Computed values

We ran r²SCAN on a Ga atom (bonded to 6 O at 1.94 to 2.18 Å) in amorphous InGaZnO4 (defect-free, quenched sample 7) (remark: such values missed their lab check; a learned potential made the glass) and found that its quadrupole coupling C_Q of ⁷¹Ga is 13.1 MHz and its field-gradient asymmetry η is 0.73.